Computed values

* Ti substituting for Cu at the (211) twin boundary in θ-CuAl2, substituting for Cu 2.8 Å from the boundary plane, one solute atom per 0.74 nm²: DFT (r2SCAN) (remark: not checked against measurements; a lower, rearranged form isn't counted) bulk-to-segregation-site energy difference for the solute, substitutional in bulk CuAl$_{2}$ as reference (negative = exothermic segregation) -0.12 eV